Computed values

| compound | system | theory | remark | O 1s BE (vs. E_vac of the adsorbate-free surface, one-point calibration to experiment) [eV] | EB(O 1s) − EB(substrate O 1s) [eV] |
|---|---|---|---|---|---|
| α-cristobalite SiO2(101) with 4.9 single silanols per nm² | surface O atom (bonded to H, and to C of the adsorbate; donating an H bond to O; 0.5 Å above the adsorbate-free surface's top heavy atom) beside reacted HNCO (turned into CH2NO2 (with OH from the slab, on Si)), coverage 0.61 per nm² | HSE06 ΔSCF on r2SCAN+rVV10 geometries | its lab check passed, but had no case like this; other products may be lower | 539.60 | 1.65 |